r2SCAN predicts that Ga₂MnSe₄ (I4̄2m) has a net moment of 0.00 μB per atom.
LDA+SOC gives F₆MoPb (R3̄m) (at the lattice parameters of BaMoF₆) a net moment of 0.25 μB per atom.
HSE06 gives tetragonal BFe₂ (I4/mcm) (at p = 16 GPa) a net moment of 1.66 μB per atom. As measured, BFe2 (I4/mcm) at ambient pressure has a saturation moment per atom of 1.27 μB (0 K, absolute saturation).
r2SCAN+rVV10 gives AlFe₂ (I4/mcm) a net moment of 1.64 μB per atom.
PBEsol gives V3HfCN3 (I4mm) (on the lattice of Ti3HfCN3) a net moment of 0.09 μB per atom.
HSE06 predicts that Cl₂CoO₂Sr₂ (I4/mmm) has a net moment of 0.43 μB per atom.
PBEsol predicts that TiPt2Se4Te2 (P-3m1) (+1% uniaxial strain along [11-20]) has a net moment of 0.03 μB per atom.
r2SCAN predicts that BaIrO₆Pd (P312) ((0001) biaxial strain, ε = -2.4%) has a net moment of 0.33 μB per atom.